Be7H4Te5 (space group P1, No. 1) by r²SCANh -> net magnetization 0.00 μB per atom
Mn3Fe3Si2 (manganese iron silicide) (space group R3m, No. 160) by r²SCAN (remark: the magnetic order is undecided) -> net magnetization 0.00 μB per atom
Ag2HgGeSe2S2 (space group C2, No. 5) by r²SCAN -> net magnetization 0.00 μB per atom
HgMnTeO6 (space group P-31c, No. 163) by r²SCAN -> net magnetization 0.00 μB per atom